Crystal	Case	Functional	Remark	E_int at R = 1 Å [eV]	E_int at R = 1.1 Å [eV]	E_int at R = 1.2 Å [eV]	E_int at R = 1.3 Å [eV]	E_int at R = 1.4 Å [eV]	E_int at R = 1.5 Å [eV]
isolated neutral Al–Mn atom pair	lowest electronic state found, relative to the separate atoms	scalar-relativistic ωB97M-V	not checked against measurements	61.69	39.31	25.68	16.90	11.33	7.684